Simulation summary

1. bare Mo(110) versus amorphous Si3N4 with 4.3 NH2 and 4.3 NH per nm², initial uptake of bis(cyclopentadienyl)dihydridomolybdenum after the inhibitor acetylacetone (enol) (100 Pa; a layer with a one-molecule gap in each cell wherever it stays), precursor at 10 Pa: transition-state theory on rev-vdW-DF2//r²SCAN+rVV10 (no better than guessing on published processes) (remark: this method missed its lab check on sticking probabilities; first steps on ideal surfaces, not a film's selectivity; one patch of a glass that a learned potential made; the slab has a lower form; this approach missed its lab check on selectivity; uptake on Mo(110) may be too high) log10 of the uptake rate ratio of Mo(110) to Si3N4 at 150 °C 2.1, log10 of the uptake rate ratio of Mo(110) to Si3N4 at 250 °C 1.8, log10 of the uptake rate ratio of Mo(110) to Si3N4 at 350 °C 1.6